DFT results

M'-LuTaO4 in P2/c
functional: an optimally tuned hybrid (PBE-based, with a spin-orbit correction)
calculated optimally tuned hybrid-functional separation between the lowest direct gap and the fundamental gap: 0.31 eV